DFT results

a-Si$_{3}$N$_{4}$ with 4.3 NH$_{2}$/nm² and 4.3 NH/nm², reaction N-H* + Ru(cymene)(chd) → N-Ru(chd)(cymene·H)* (Ru(cymene)(chd) = (1,3-cyclohexadiene)(p-cymene)ruthenium), 1.16 nm² cell, gas at 10 Pa | transition-state theory on HSE06-D3(BJ)//r²SCAN+rVV10 (remark: r2SCAN+rVV10 missed its lab check on sticking probabilities; a lower path may exist; crowded by its periodic images; its edge-sharing tetrahedra may be unusually reactive; one patch of a glass that a learned potential made; the saddle may be that of another motion; the slab has a lower form; with estimated vibrations) | log10 of the rate constant of the reaction from the adsorbed state in s⁻¹ (250 °C): -3.6
OH-terminated amorphous SiO$_{2}$ (4.1 OH nm⁻²), reaction O-H* + HfCl4 → O-HfCl3* + HCl at a full inhibitor layer of 1,2,4-triazole (bound by triazole + OH* → C2H2N3* + H2O; 3.4 per nm²), 1.45 nm² cell, gas at 10 Pa | transition-state theory on rev-vdW-DF2//r²SCAN+rVV10 (remark: not checked against measurements; one patch of a glass that a learned potential made; the slab has a lower form; with estimated vibrations) | log10 of the rate constant of the reaction from the adsorbed state in s⁻¹ (250 °C): -9.9
OH-terminated amorphous HfO$_{2}$ (6.7 OH nm⁻²), reaction [C4H9S]* + Hf(MeCp)2Me2 → Me* + [C4H9S]Hf(MeCp)2Me (Hf(MeCp)2Me2 = dimethylbis(methylcyclopentadienyl)hafnium) at a full inhibitor layer of butanethiol (bound by BuSH + OH* → C4H9S* + H2O; 3.3 per nm²), less one molecule per cell,, 1.19 nm² cell, gas at 10 Pa | transition-state theory on HSE06-D3(BJ)//r²SCAN+rVV10 (remark: not checked against measurements; one patch of a glass that a learned potential made; with estimated vibrations) | log10 of the rate constant of the reaction from the adsorbed state in s⁻¹ (250 °C): -0.7
clean (0001) surface of ruthenium, reaction Ti(NMe2)4 → Ti(NMe2)3* + NMe2* (Ti(NMe2)4 = tetrakis(dimethylamido)titanium) at a full inhibitor layer of aniline (bound by aniline → C6H6N* + ½ H2; 1.9 per nm²), 1.57 nm² cell, gas at 10 Pa | transition-state theory on rev-vdW-DF2//r²SCAN+rVV10 (remark: not checked against measurements; from a constrained structure, not a true saddle; with estimated vibrations) | log10 of the rate constant of the reaction from the adsorbed state in s⁻¹ (250 °C): -5.0
bare W(110), reaction AlMe2(OiPr) → AlMe(OiPr)* + Me* (AlMe2(OiPr) = isopropoxodimethylaluminium), 1.13 nm² cell, gas at 10 Pa | transition-state theory on rev-vdW-DF2//r²SCAN+rVV10 (remark: this method missed its lab check on sticking probabilities; an unconfirmed saddle; with estimated vibrations) | log10 of the rate constant of the reaction from the adsorbed state in s⁻¹ (250 °C): 12.9
amorphous Al2O3 with 7.2 OH per nm², reaction HBpin → B(pin)* + H* (HBpin = pinacolborane), 1.11 nm² cell, gas at 10 Pa | transition-state theory on ωB97M-V//r²SCAN+rVV10 (remark: r2SCAN+rVV10 missed its lab check on sticking probabilities; includes a surface proton's move; one patch of a glass that a learned potential made; the slab has a lower form; with estimated vibrations) | log10 of the rate constant of the reaction from the adsorbed state in s⁻¹ (250 °C): 5.0